Y₆In₂C (Fm3̄m), (1 1 1) slab, d_slab = 11.2 Å by HSE06 → work function Φ 3.67 eV
NbP₂ (C2/m), (0 1 0) slab, d_slab = 6.5 Å by r²SCAN (remark: doubtful) → work function Φ 4.60 eV